Computed values

| formula | case | functional | remark | arithmetic mean of the unsigned ⁷¹Ga quadrupole couplings C_Q (eQV_zz/h) at 5 such gallium sites [MHz] | lowest gallium-71 quadrupolar coupling magnitude C_Q across 5 sites where the atom is gallium [MHz] | maximum absolute ⁷¹Ga quadrupolar coupling constant C_Q among 5 sites where that atom is Ga [MHz] | 1σ spread in the absolute ⁷¹Ga quadrupole coupling constant C_Q across 5 sites where the atom is Ga [MHz] |
|---|---|---|---|---|---|---|---|
| amorphous InGaZnO4 (cooled at 270 K/ps) | nearest metal to an H on metal at an O vacancy holding two H (charge +2) | r²SCAN | such values missed their lab check; a learned potential made the glass; some sites include a lasting rearrangement of the glass | 17.9 | 9.9 | 27.9 | 6.6 |